DFT results

Bi2 Mg1 O6 Ru1 (P2₁/c, #14)
functional: r2SCAN
field gradient Vzz (Bi): -23.2 ×10²¹ V/m²
field gradient's asymmetry (Bi): 0.29
quadrupole coupling size (Bi): 236 MHz
highest NQR line (Bi): 39.1 MHz
field gradient Vzz (Mg): 0.99 ×10²¹ V/m²
field gradient's asymmetry (Mg): 0.56

NiCu5In2 (P4/mmm)
functional: r2SCAN
field gradient Vzz (Ni): -2.83 ×10²¹ V/m²
field gradient's asymmetry (Ni): 0.00
quadrupole coupling size (Ni): 11.1 MHz
highest NQR line (Ni): 5.55 MHz

Li6NiCo(CO3)2(PO4)2 (Pm)
functional: r²SCAN+U
field gradient Vzz (Ni): -4.59 ×10²¹ V/m²
field gradient's asymmetry (Ni): 0.78
quadrupole coupling size (Ni): 18.0 MHz
highest NQR line (Ni): 9.86 MHz
field gradient Vzz (Co): -9.52 ×10²¹ V/m²
field gradient's asymmetry (Co): 0.52

Ag1 Au1 S4 V2 (P3̄m1, #164)
functional: r2SCAN
field gradient Vzz (Ag): -20.0 ×10²¹ V/m²
field gradient's asymmetry (Ag): 0.00
field gradient Vzz (V): -3.92 ×10²¹ V/m²
field gradient's asymmetry (V): 0.56
quadrupole coupling size (V): 4.93 MHz
highest NQR line (V): 1.02 MHz

SrHg2 (P6/mmm)
functional: r2SCAN
field gradient Vzz (Sr): -0.23 ×10²¹ V/m²
field gradient's asymmetry (Sr): 0.00
quadrupole coupling size (Sr): 1.73 MHz
highest NQR line (Sr): 0.288 MHz

Ba6 I2 Se3 (C2/m, #12)
functional: r²SCAN+rVV10
field gradient Vzz (I): 0.78 ×10²¹ V/m²
field gradient's asymmetry (I): 0.03
quadrupole coupling size (I): 13.0 MHz
highest NQR line (I): 3.89 MHz

PbZn2(BO3)2 (Pccn)
functional: r2SCAN
field gradient Vzz (B): 2.68 ×10²¹ V/m²
field gradient's asymmetry (B): 0.10
quadrupole coupling size (B): 2.63 MHz
highest NQR line (B): 1.32 MHz

C2 Ce2 Cl1 (C2/c, #15)
functional: r2SCAN
field gradient Vzz (C): -3.04 ×10²¹ V/m²
field gradient's asymmetry (C): 0.62
field gradient Vzz (Cl): -1.37 ×10²¹ V/m²
field gradient's asymmetry (Cl): 0.13
quadrupole coupling size (Cl): 2.70 MHz
highest NQR line (Cl): 1.35 MHz

Ag2 Au2 Ca3 (Cmmm, #65)
functional: r2SCAN
field gradient Vzz (Ag): -9.94 ×10²¹ V/m²
field gradient's asymmetry (Ag): 0.19

Cl6 In1 K1 Sr1 (P3̄1c, #163)
functional: r²SCAN+rVV10
field gradient Vzz (K): 0.24 ×10²¹ V/m²
field gradient's asymmetry (K): 0.00
quadrupole coupling size (K): 0.351 MHz
highest NQR line (K): 0.175 MHz
field gradient Vzz (Sr): 3.34 ×10²¹ V/m²
field gradient's asymmetry (Sr): 0.00

Al1 La1 Si1 Y1 (Amm2, #38)
functional: r2SCAN
field gradient Vzz (La): -2.17 ×10²¹ V/m²
field gradient's asymmetry (La): 0.67
quadrupole coupling size (La): 10.8 MHz
highest NQR line (La): 2.20 MHz
field gradient Vzz (Y): 1.95 ×10²¹ V/m²
field gradient's asymmetry (Y): 0.79

As1 P3 Sc8 Te3 (R3̄m, #166)
functional: r2SCAN
field gradient Vzz (Te): -4.88 ×10²¹ V/m²
field gradient's asymmetry (Te): 0.21

Hf2 Pd1 Ta1 (P4/mmm, #123)
functional: r2SCAN
field gradient Vzz (Hf): 3.04 ×10²¹ V/m²
field gradient's asymmetry (Hf): 0.00
quadrupole coupling size (Hf): 248 MHz
highest NQR line (Hf): 53.1 MHz
field gradient Vzz (Ta): 28.0 ×10²¹ V/m²
field gradient's asymmetry (Ta): 0.00

AgHf(BO3)2 (C2/c)
functional: r2SCAN
field gradient Vzz (B): 2.65 ×10²¹ V/m²
field gradient's asymmetry (B): 0.19
quadrupole coupling size (B): 2.60 MHz
highest NQR line (B): 1.31 MHz

Cd1 Cl5 In1 Pb1 (C2/c, #15)
functional: r²SCAN+rVV10
field gradient Vzz (Pb): -12.2 ×10²¹ V/m²
field gradient's asymmetry (Pb): 0.32
field gradient Vzz (Cd): -4.88 ×10²¹ V/m²
field gradient's asymmetry (Cd): 0.23
field gradient Vzz (In): 6.81 ×10²¹ V/m²
field gradient's asymmetry (In): 0.45

Cs2 O12 Th1 U3 (R3̄m, #166)
functional: r2SCAN
field gradient Vzz (Cs): -0.23 ×10²¹ V/m²
field gradient's asymmetry (Cs): 0.00
quadrupole coupling size (Cs): 0.019 MHz
highest NQR line (Cs): 0.004 MHz
field gradient Vzz (Th): 12.2 ×10²¹ V/m²
field gradient's asymmetry (Th): 0.00